{"compound": "ordered ZnSe0.25S0.75", "space_group": "P-43m", "system": "Si(S) defect, alloy with ordered site occupancies", "method": "DD-RSH-CAM", "remark": "a further charge may be stable", "highest stable charge [e]": 4, "lowest stable charge [e]": -2}
{"compound": "ordered Mg0.125Zn0.875Se", "space_group": "F-43m", "system": "H(Se) defect, ordered-alloy host, Wyckoff position 16e, coordinated by 3 Zn and 1 Mg (mean bond length 2.47 Å)", "method": "HSE06", "remark": "this method missed its lab check", "highest stable charge [e]": 1, "lowest stable charge [e]": -1}
{"compound": "alpha-As2Te3", "system": "Pb(As) defect, 4i Wyckoff site, 3 Te neighbours, mean distance 2.67 Å", "method": "HSE06", "remark": "a charge may not be stable; a further charge may be stable; this method missed its lab check", "highest stable charge [e]": 1, "lowest stable charge [e]": -1}
{"compound": "Y3Al5O12 garnet", "system": "Li(Y) defect", "method": "DD-RSH-CAM", "remark": "a further charge may be stable", "highest stable charge [e]": 1, "lowest stable charge [e]": -2}
{"compound": "zircon-type ZrSiO4", "system": "Ir(Si) defect", "method": "HSE06", "highest stable charge [e]": 3, "lowest stable charge [e]": -5}
{"compound": "rhombohedral Bi2Se3", "system": "Co(Bi) defect", "method": "HSE06", "remark": "a further charge may be stable; this method missed its lab check", "highest stable charge [e]": 0.00, "lowest stable charge [e]": -1}
{"compound": "ordered Mg0.75Cd0.25Te", "space_group": "P-43m", "system": "Er(Mg) defect, alloy with ordered site occupancies", "method": "r2SCAN+rVV10 with HSE06 band edges", "remark": "the carriers may be the host's own; this method missed its lab check", "highest stable charge [e]": 1}
{"compound": "rhombohedral LaAlO3", "space_group": "R-3c", "system": "Ar(i) defect", "method": "HSE06", "remark": "the carriers may be the host's own; a lower state may be missing; this method missed its lab check", "highest stable charge [e]": 2, "lowest stable charge [e]": 0.00}